DFT results

With DFT (r2SCAN), we obtain for vacancy-mediated tantalum diffusion in ZrSi<sub>2</sub> (zirconium disilicide) in Cmcm (replacing Zr, paired with a vacancy on the Zr sublattice, axis lengths c < a < b) (remark: this method missed its lab check) an activation energy of diffusion at a fixed vacancy concentration of 4.94 eV.
With PBEsol on r2SCAN geometries, we obtain for vacancy-mediated potassium diffusion in Ti<sub>5</sub>Si<sub>3</sub> (pentatitanium trisilicide) in P6<sub>3</sub>/mcm (substitutional on the Ti site, paired with V_Ti) (remark: the same calculation in r2SCAN missed its lab check) an activation energy of diffusion at a fixed vacancy concentration of 2.36 eV.
With DFT (r2SCAN), we obtain for vacancy-mediated vanadium diffusion in CuAl<sub>2</sub> (copper dialuminide) in I4/mcm (substitutional on the Al site, paired with V_Al) (remark: this method missed its lab check; an upper bound) an activation energy of diffusion at a fixed vacancy concentration of 0.68 eV.
With PBEsol on r2SCAN geometries, we obtain for Ge migration by the vacancy mechanism in HfC in Fm-3m (on C's site, paired with a vacancy of C) (remark: the same calculation in r2SCAN missed its lab check) an activation energy of diffusion at a fixed vacancy concentration of 3.33 eV.